Compound, Space group, Case, Theory, Remark, Result
YAu6Al, "C2/m, No. 12", -, DFT (r2SCAN), -, density of states within about 0.4 eV of the Fermi level 0.294 states/eV per atom
(10-10) Pd6Ge2As surface, "P-62m, No. 189", t_film = 11.9 Å, DFT (PBEsol), -, density of states within about 0.2 eV of the Fermi level 0.299 states/eV per atom
(100) NbW8 surface, "I4/mmm, No. 139", t_film = 19.0 Å, HSE12, -, work function 4.36 eV
(10-10) Ca4Mg3 surface, "R-3, No. 148", t_film = 8.6 Å, BEEF-vdW, -, work function 3.17 eV
(010) Ba2PtAs2 surface, "C2/m, No. 12", t_film = 4.3 Å, hybrid DFT (HSE06), doubtful: it includes the strain energy of another functional's geometry, surface energy 0.58 J/m²
(10-10) Mg6PtAg2 surface, "P-3m1, No. 164", t_film = 8.1 Å, hybrid DFT (HSE06), "doubtful: the cells may differ in a second way, such as a distortion that only some of them made, so their differences needn't come from the stated change", work function 3.76 eV
SnSi5C2Ge4, "P1, No. 1", "neutral C-site vacancy (VC) (next to 3 Si and 1 Sn), 24-site supercell", DFT (r2SCAN), -, mean outward shift of the defect site's first shell of neighbours -0.137 Å; largest shift of a host atom 1.263 Å
(101) Mg2TiAu3 surface, "P4/mmm, No. 123", t_film = 9.1 Å, DFT (r2SCAN), -, computed band gap 0.00 eV
BiSb5Se6Te3, Cm, "sheet, 1 layer", r2SCAN+D3(BJ), -, ionization potential 5.62 eV
SrBiVO5, "P-1, No. 2", "neutral vanadium-site vacancy (v_V), 32 atoms per supercell, pure elements as reference", hybrid DFT (HSE06), doubtful: two programs disagree under PBEsol, formation energy 11.99 eV
(010) MoRuNi surface, "P2_1/m, No. 11", t_film = 4.2 Å, DFT (r2SCAN), -, computed band gap 0.00 eV
TaCu2Co3Al3, "Amm2, No. 38", -, mBEEF, -, computed band gap 0.00 eV
Cu2BiO4, "C2/c, No. 15", "Se dopant on a Bi site (SeBi), 1-in-4 replacement", DFT (PBEsol), doubtful: it relaxed to a cell whose proportions differ from the given one's by over 8%, substitution energy 2.65 eV
BiSbSi2O7, C2, -, BEEF-vdW, -, formation energy -2.12 eV per atom
KAuCl4, P21/c, "neutral K interstitial, 24-atom cell", AM05, -, computed widest gap near the Fermi level 2.286 eV; computed gap between filled and empty levels 0.000 eV
(001) HfCoSi2 surface, "Cmcm, No. 63", t_film = 13.6 Å, PET-OMat-S (machine-learned potential), -, surface energy 1.51 J/m²
Hf3ZrS7Te, "Pm, No. 6", "neutral Zr-on-Hf antisite defect (ZrHf) (next to 4 S), 24-site supercell", DFT (r2SCAN), "doubtful: the average over energy may be far from the value at the Fermi level itself, and can even change the other way", density of states within about 0.4 eV of the Fermi level 0.127 states/eV per atom
RhAu2Zn3, "P4/mmm, No. 123", "neutral Zn-site vacancy (VZn) (14-fold site), 24-site supercell", DFT (r2SCAN), -, mean outward shift of the defect site's first shell of neighbours -0.032 Å; largest shift of a host atom 0.055 Å
Pt9Sn2Sb, "P4/mmm, No. 123", "neutral N interstitial (N_i), 24-site supercell", HSE12s, -, density of states within about 0.4 eV of the Fermi level 0.293 states/eV per atom
Ti3IrO, Cmcm, -, DFT (PBEsol), -, formation energy -1.54 eV per atom
(100) NiSn4 surface, "P4/nbm, No. 125", t_film = 6.3 Å, HSE03, -, computed band gap 0.00 eV
IrInO4, P21/c, -, mBEEF, -, formation energy -1.15 eV per atom
SnC6Si, "I-4, No. 82", -, DFT (r2SCAN), -, mean electron effective mass 0.75 electron masses
NiRhF6, R-3, "(10-10) surface, 5.7 Å film", HSE12s, doubtful: this k-mesh is coarse for a metal, electron affinity 7.56 eV
Sc5Ru4Rh, "P4/mmm, No. 123", -, DFT (r2SCAN), -, density of states within about 0.2 eV of the Fermi level 0.677 states/eV per atom
(010) AgTlS surface, "Pnma, No. 62", t_film = 4.3 Å, DFT-LDA, -, electron affinity 2.93 eV
Cu2CdSnBi2, "P-4m2, No. 115", -, MS-PBEl, -, volume 23.2 Å³ per atom
Sr2Pd3AuGa4, "P-4m2, No. 115", "In dopant on a Ga site (InGa) (site 1 of 3), 1-in-16 replacement", hybrid DFT (HSE06), -, density of states within about 0.4 eV of the Fermi level 0.419 states/eV per atom
CaIn2Ir4Sn4, -, "(001) slab, ~14 Å thick, indexed on the ordered crystal's axes", DFT-LDA, -, computed band gap 0.00 eV
(100) arsenopyrite-type FeAsSe surface, -, t_film = 10.7 Å, DFT (r2SCAN), -, ionization potential 5.07 eV
LuBiO4, P21/c, "(001) surface, 7.6 Å film", TASK, -, computed band gap 0.98 eV
Y5PtTe4, I4/mmm, "(110) surface, 6.0 Å film", PET-OMat-S (machine-learned potential), -, surface energy 0.41 J/m²